First-principles data

Calculations on thermal ALD of TiSi2 on Si-terminated C49-TiSi2(021) (axes a < c < b) from TiI4, then SiH4 (doses: 10 Pa for 2 s then 100 Pa for 10 s, with 5 s purges) with a mean-field microkinetic model on RPBE//rev-vdW-DF2 (worse than guessing on published processes) (remark: this model missed its lab check; some by-products' volatility is assumed; no growth of TiSi2; that may be false, as this functional puts deposition too far uphill) yield a net growth per cycle (GPC) of Si at 100 °C of 0.00 atoms/nm², a net growth per cycle (GPC) of Ti at 100 °C of 0.00 atoms/nm², a net growth per cycle (GPC) of Si at 300 °C of -0.055 atoms/nm², a net growth per cycle (GPC) of Ti at 300 °C of -0.028 atoms/nm², a net growth per cycle (GPC) of Si at 400 °C of -0.22 atoms/nm² and a net growth per cycle (GPC) of Ti at 400 °C of -0.11 atoms/nm².